RPBE ΔSCF on r²SCAN+rVV10 geometries predicts that a surface Ni atom (bonded to 4 Si, and to N of the adsorbate; 0.3 Å above the adsorbate-free surface's top heavy atom) beside intact adsorbed N2 on pristine (010) facet of Pnma NiSi (smallest lattice constant b) (θ = 0.89 nm⁻²) (remark: its lab check passed, but had no case like this; the thin slab distorts; the surface is metastable, as it has a lower form) has a Ni 2p3/2 relative binding energy (substrate line set to zero) of -0.49 eV.